Mg2GeSe4 [Fd-3m], pressurized to 4.5 GPa
functional: r2SCAN meta-GGA
remark: without LO-TO splitting
highest zone-center phonon: 352 cm-1

Ta2GeC [P6_3/mmc]
functional: PET-OMat-S (machine-learned potential)
remark: without LO-TO splitting
highest zone-center phonon: 630 cm-1

PdHfGeSi [Pmn2_1]
functional: GGA-PBEsol
remark: without LO-TO splitting
highest zone-center phonon: 356 cm-1

Sr2ZnO2Br2 [C2/m]
functional: r2SCAN meta-GGA
remark: without LO-TO splitting
highest zone-center phonon: 696 cm-1